With r²SCAN, we obtain for PaO$_2$Br in Cmcm, #63 a total (electronic + ionic) dielectric constant of 13.7.
With r2SCAN+U, with HSE06's ε∞, we obtain for lithium copper titanium oxide (Li$_2$CuTiO$_4$) in C2/m, #12 a total (electronic + ionic) dielectric constant of 38.0.
Calculations on MnTiGeO5 in P-1 with r2SCAN+U, with HSE06's ε∞ yield a total (electronic + ionic) dielectric constant of 67.8.
Calculations on BiAsO3 in Cc with r2SCAN+D4 yield a total (electronic + ionic) dielectric constant of 14.1.
Calculations on mercury tantalum oxide (Hg$_2$Ta$_2$O$_7$) in Fd$\bar{3}$m, #227 with HSE yield a total (electronic + ionic) dielectric constant of 125.7.
With r2SCAN0, we obtain for rubidium rhenium oxide (Rb$_3$ReO$_5$) in P$\bar{4}$2$_1$m, #113 a total (electronic + ionic) dielectric constant of 10.1.
Calculations on tantalum oxide tribromide in P2$_1$/m, #11 with GGA-PBEsol yield a total (electronic + ionic) dielectric constant of 15.7.
With r2SCANh, we obtain for CsLu4Ga3Sn2O15 in P3 a total (electronic + ionic) dielectric constant of 9.8.
Calculations on strontium metaborate in R$\bar{3}$c, #167 with r2SCAN+rVV10 yield a total (electronic + ionic) dielectric constant of 6.8.
With r2SCANh, we obtain for scandium tungsten oxide (Sc$_2$WO$_6$) in P321, #150 a total (electronic + ionic) dielectric constant of 26.4.
With HSE, we obtain for lead hafnium titanium oxide (Pb$_2$HfTiO$_6$) in R3m, #160 a total (electronic + ionic) dielectric constant of 162.0.
Calculations on CuBaBSe$_3$ in P2$_1$, #4 with HSE yield a total (electronic + ionic) dielectric constant of 9.4.